| formula | system | theory | remark | result |
|---|---|---|---|---|
| gaseous AlF(NH2) | name: amidofluoroaluminium | G0W0@ωB97X-D3(BJ)//ωB97X-D3(BJ) | not checked against measurements | ionization energy of occupied level 7, counted from the highest, degenerate levels grouped 16.3 eV; ionization energy of occupied level 8, counted from the highest, degenerate levels grouped 16.8 eV; ionization energy of occupied level 9, counted from the highest, degenerate levels grouped 26.5 eV; ionization energy of occupied level 10, counted from the highest, degenerate levels grouped 35.6 eV |
| gaseous Ti(SiH3)Cl3 | name: trichloro(silyl)titanium | G0W0@ωB97X-D3(BJ)//ωB97X-D3(BJ) | not checked against measurements | ionization energy of occupied level 7, counted from the highest, degenerate levels grouped 13.9 eV; ionization energy of occupied level 8, counted from the highest, degenerate levels grouped 18.1 eV; ionization energy of occupied level 9, counted from the highest, degenerate levels grouped 24.8 eV |
| gaseous IrHCl | name: chlorohydridoiridium | G0W0@ωB97X-D3(BJ)//ωB97X-D3(BJ) | not checked against measurements | ionization energy of occupied level 7, counted from the highest, degenerate levels grouped 12.2 eV; ionization energy of occupied level 8, counted from the highest, degenerate levels grouped 13.2 eV; ionization energy of occupied level 9, counted from the highest, degenerate levels grouped 13.4 eV; ionization energy of occupied level 10, counted from the highest, degenerate levels grouped 13.6 eV; ionization energy of occupied level 11, counted from the highest, degenerate levels grouped 24.3 eV |
| gaseous SiMe2(OMe)2 | name: dimethoxydimethylsilane | G0W0@ωB97X-D3(BJ)//ωB97X-D3(BJ) | - | ionization energy of occupied level 7, counted from the highest, degenerate levels grouped 14.2 eV; ionization energy of occupied level 8, counted from the highest, degenerate levels grouped 14.5 eV; ionization energy of occupied level 9, counted from the highest, degenerate levels grouped 15.3 eV; ionization energy of occupied level 10, counted from the highest, degenerate levels grouped 15.7 eV; ionization energy of occupied level 11, counted from the highest, degenerate levels grouped 15.9 eV; ionization energy of occupied level 12, counted from the highest, degenerate levels grouped 16.4 eV |
| gaseous ZrCl3(acac) | name: (acetylacetonato)trichlorozirconium | G0W0@ωB97X-D3(BJ)//ωB97X-D3(BJ) | not checked against measurements | ionization energy of occupied level 7, counted from the highest, degenerate levels grouped 11.9 eV; ionization energy of occupied level 8, counted from the highest, degenerate levels grouped 12.2 eV; ionization energy of occupied level 9, counted from the highest, degenerate levels grouped 12.3 eV; ionization energy of occupied level 10, counted from the highest, degenerate levels grouped 12.7 eV; ionization energy of occupied level 11, counted from the highest, degenerate levels grouped 12.7 eV; ionization energy of occupied level 12, counted from the highest, degenerate levels grouped 13.7 eV |